tetragonal tungsten disilicide, dilute Cr solute
functional: GGA-PBEsol
E_sol(Cr_W): -1.19 eV
solution energy of Cr on the W site at saturation: 0.26 eV
relaxation volume of Cr on the W site: -4.2 Å3